{"formula": "(100)-oriented YNi₂Si₂ surface", "sg": "I4/mmm", "case": "thickness t = 4.0 Å", "xc": "PW91", "remark": "doubtful: it includes the strain energy of another functional's geometry", "surface energy per unit area [J/m^2]": 1.7}
{"formula": "(100)-oriented TiNiGe₂ surface", "sg": "Pmn2₁", "case": "thickness t = 3.9 Å", "xc": "MACE-MPA-0 (machine-learned potential)", "surface energy per unit area [J/m^2]": 1.1}
{"formula": "(100)-oriented Ga₂Al₃AsSb₄ surface", "sg": "Imm2", "case": "thickness t = 4.3 Å", "xc": "PBE", "surface energy per unit area [J/m^2]": 0.4}
{"formula": "(010)-oriented Al₆As₄SbP surface", "sg": "Cm", "case": "thickness t = 18.4 Å", "xc": "PET-OMat-S (machine-learned potential)", "surface energy per unit area [J/m^2]": 0.7}
{"formula": "C49 TiSi2", "sg": "Cmcm", "case": "(001) surface, 3.6 Å film", "xc": "MACE-MPA-0 (machine-learned potential)", "surface energy per unit area [J/m^2]": 1.7}
{"formula": "(112̄0)-oriented CdZn₄S₄Se surface", "sg": "R3m", "case": "thickness t = 3.9 Å", "xc": "PBEsol", "surface energy per unit area [J/m^2]": 0.4}
{"formula": "(101̄0)-oriented layered hexagonal AlN surface", "case": "thickness t = 17.2 Å", "xc": "PBE", "surface energy per unit area [J/m^2]": 1.9}
{"formula": "(001)-oriented cubic SnTe surface", "case": "thickness t = 15.7 Å", "xc": "PBE", "remark": "doubtful: it includes the strain energy of another functional's geometry", "surface energy per unit area [J/m^2]": 0.2}